single gas-phase pair of neutral C and Ti atoms, spin treatment: unrestricted, state: lowest found
functional: scalar-relativistic Hartree-Fock
remark: unlike r2SCAN's
N↑ − N↓ at 0.125 Å separation: 2
N↑ − N↓ at 0.15 Å separation: 2
N↑ − N↓ at 0.2 Å separation: 2
N↑ − N↓ at 0.25 Å separation: 2
N↑ − N↓ at 0.3 Å separation: 2
N↑ − N↓ at 0.35 Å separation: 2

single gas-phase pair of neutral H and Ca atoms, spin treatment: unrestricted, state: lowest found
functional: scalar-relativistic MP2
remark: unlike r2SCAN's
N↑ − N↓ at 0.125 Å separation: 1

system of two uncharged Fe atoms in free space, spin treatment: unrestricted, state: lowest found
functional: scalar-relativistic LDA
remark: unlike r2SCAN's
N↑ − N↓ at 0.35 Å separation: 0.00
N↑ − N↓ at 1.3 Å separation: 0.00
N↑ − N↓ at 2 Å separation: 6

single gas-phase pair of neutral Na and Cs atoms, spin treatment: unrestricted, state: lowest found
functional: scalar-relativistic CCSD(T)
remark: unlike r2SCAN's
N↑ − N↓ at 0.6 Å separation: 0.00

single gas-phase pair of neutral Sb and Bi atoms, spin treatment: unrestricted, state: lowest found
functional: scalar-relativistic r2SCAN
N↑ − N↓ at 1 Å separation: 0.00
N↑ − N↓ at 1.1 Å separation: 0.00
N↑ − N↓ at 1.2 Å separation: 0.00
N↑ − N↓ at 1.3 Å separation: 0.00
N↑ − N↓ at 1.4 Å separation: 0.00
N↑ − N↓ at 1.5 Å separation: 0.00

single gas-phase pair of neutral P and Tc atoms, spin treatment: unrestricted, state: lowest found
functional: scalar-relativistic Hartree-Fock
remark: unlike r2SCAN's
N↑ − N↓ at 0.4 Å separation: 2
N↑ − N↓ at 0.45 Å separation: 2
N↑ − N↓ at 0.5 Å separation: 2
N↑ − N↓ at 1 Å separation: 2
N↑ − N↓ at 1.2 Å separation: 2
N↑ − N↓ at 1.4 Å separation: 4

single gas-phase pair of neutral Be and Hg atoms, spin treatment: unrestricted, state: lowest found
functional: scalar-relativistic PBE0
remark: unlike r2SCAN's
N↑ − N↓ at 1.5 Å separation: 0.00

single gas-phase pair of neutral La and Hf atoms, spin treatment: unrestricted, state: lowest found
functional: scalar-relativistic Hartree-Fock
remark: unlike r2SCAN's
N↑ − N↓ at 0.7 Å separation: 3
N↑ − N↓ at 0.8 Å separation: 3
N↑ − N↓ at 1.6 Å separation: 5
N↑ − N↓ at 1.8 Å separation: 5
N↑ − N↓ at 2.4 Å separation: 5

an isolated pair of neutral Be and Hf atoms, lowest electronic state found, spin-unrestricted
functional: scalar-relativistic MP2
remark: unlike r2SCAN's
N↑ − N↓ at 0.25 Å separation: 2
N↑ − N↓ at 0.3 Å separation: 0.00
N↑ − N↓ at 2 Å separation: 4
N↑ − N↓ at 2.2 Å separation: 4

an isolated pair of neutral Ca and Tl atoms, lowest electronic state found, spin-unrestricted
functional: scalar-relativistic ωB97M-V
remark: unlike r2SCAN's
N↑ − N↓ at 1.4 Å separation: 1
N↑ − N↓ at 2.6 Å separation: 1

single gas-phase pair of neutral Cr and Ga atoms, spin treatment: unrestricted, state: lowest found
functional: scalar-relativistic r2SCAN
remark: spin-contaminated, so the true ground state's may differ
N↑ − N↓ at 1.3 Å separation: 3
N↑ − N↓ at 1.4 Å separation: 3
N↑ − N↓ at 1.5 Å separation: 3
N↑ − N↓ at 1.6 Å separation: 5
N↑ − N↓ at 1.8 Å separation: 5
N↑ − N↓ at 2 Å separation: 5

single gas-phase pair of neutral Ar and Mn atoms, spin treatment: unrestricted, state: lowest found
functional: scalar-relativistic r2SCAN
N↑ − N↓ at 0.5 Å separation: 1
N↑ − N↓ at 0.6 Å separation: 1
N↑ − N↓ at 0.7 Å separation: 1
N↑ − N↓ at 0.8 Å separation: 1
N↑ − N↓ at 0.9 Å separation: 1
N↑ − N↓ at 1 Å separation: 3